Calculations on NbSi (space group I41/amd) with r2SCAN yield a density of 6.54 g/cm³, an energy above competing phases of 43 meV/atom, a cohesive energy of 6.14 eV/atom and a states at Fermi level of 0.39 per eV per atom.
With r2SCAN+D4, we obtain for V(NH3)O2F (space group Pc) a density of 2.75 g/cm³.
When As2BRb3 (C2/c) is measured, the density is 3.334 g/cm³ (monoclinic, single crystal, X-ray density). With r2SCAN+rVV10, we obtain for As2BRb3 (space group C2/c, #15) a density of 3.39 g/cm³, an energy above competing phases of 59 meV/atom and a cohesive energy of 2.93 eV/atom.
When AgTaO3 (perovskite type) is measured, the density is 9.244 g/cm³ (X-ray cell volume). Calculations on AgTaO3 (space group R-3) with r2SCAN yield a density of 8.23 g/cm³, an energy above competing phases of 23 meV/atom and a cohesive energy of 6.08 eV/atom.